First-principles data

compound & symmetry & functional & result \\
\hline
Sc5MgAg6 & Immm, #71 & r2SCAN meta-GGA & bare intraband plasma frequency ħω_p 4.19 eV; lowest unscreened intraband plasma energy over electric-field directions 3.82 eV; lowest volume plasmon energy Ep 10.84 eV; LSPR quality factor −ε′/ε″ (λ = 633 nm) 0.34; solar absorptance of an opaque sample 39 %; visible light transmittance of a 10 nm film 47 % \\
ZrTi2C2 & R-3m, #166 & r2SCAN meta-GGA & resistivity–mean free path product along the worst axis 21.7 ×10⁻¹⁶ Ω m² \\
Y2RhSnSi & C2/m, #12 & r2SCAN meta-GGA & absorptive part of the interband relative permittivity at 0.5 eV 44; absorptive part of the interband relative permittivity at 0.75 eV 29; absorptive part of the interband relative permittivity at 1 eV 22; absorptive part of the interband relative permittivity at 1.25 eV 17; absorptive part of the interband relative permittivity at 1.5 eV 17; absorptive part of the interband relative permittivity at 2 eV 15 \\
Tl2CdI2F2 & I4/mmm & r2SCAN+rVV10 & mean Bader effective charge QB of Tl 0.69 e; mean Bader effective charge QB of Cd 1.25 e; mean Bader effective charge QB of I -0.51 e; mean Bader effective charge QB of F -0.81 e \\
Ti2As & I4/mmm, #139 & r2SCAN meta-GGA & 11 component of the elastic stiffness tensor in Voigt notation 202 GPa; 12 component of the elastic stiffness tensor in Voigt notation 117 GPa; 13 component of the elastic stiffness tensor in Voigt notation 95.3 GPa; 33 component of the elastic stiffness tensor in Voigt notation 281 GPa; 44 component of the elastic stiffness tensor in Voigt notation 56.2 GPa; 66 component of the elastic stiffness tensor in Voigt notation 112 GPa \\
La3Ga2Al4 & C2/m, #12 & r2SCAN meta-GGA & ε1 at 633 nm 4.3; ε2 at 633 nm 16 \\
La2CuGe3 & P-6m2, #187 & r2SCAN meta-GGA & resistivity–mean free path product along the worst axis 124 ×10⁻¹⁶ Ω m² \\
CsTlZnI4 & P21/m & r2SCAN+rVV10 & Vzz at the Cs nucleus 3.16 ×10²¹ V/m²; EFG asymmetry parameter η at the Cs site 0.50; magnitude of the Cs quadrupole coupling constant 0.262 MHz; maximum cesium nuclear quadrupole resonance (NQR) frequency 0.055 MHz; Vzz at the Tl nucleus 7.19 ×10²¹ V/m²; EFG asymmetry parameter η at the Tl site 0.60 \\